DFT results

zinc-blende GaP in F-43m, B on Ga's site | DD-RSH-CAM | nearest-neighbour B–P distance, charge state 0: 2.08 Å | off-center displacement of B (charge state 0): 0.03 Å